First-principles data

Compound; Symmetry; System; Method; Remark; CBM effective mass [m_e]
Fe2AsPSe2; P21; -; DFT (r2SCAN); -; 2.02
Y2Sc2Cu4O4Te3Se; I4mm; -; DFT-PBEsol; -; 1.20
KLi2Sb; Pmmn; -; DFT (r2SCAN); -; 0.30
Sc2CF2; P-3m1; -; r2SCAN+D3(BJ); -; 0.63
Sc2AlN3; P21/m; -; DFT-PBEsol; doubtful; 0.29
BeZnSiGeAs4; C2; -; DFT-PBEsol; -; 0.33
WSSe; Pnma; 2D slab, thickness of 3 layers; rVV10; doubtful; 0.60
In2SeS; Pmn21; -; DFT (LDA); -; 0.10
MgAg2TiS4; I-4; -; HLE17; -; 1.47
Pb4Hg4Se7S; P3m1; -; DFT-PBEsol; -; 0.12
Mo3Se3STe2; Cm; -; r2SCAN+rVV10; doubtful; 0.66
CdZn4Te5; I-4; -; DFT-PBEsol; -; 0.08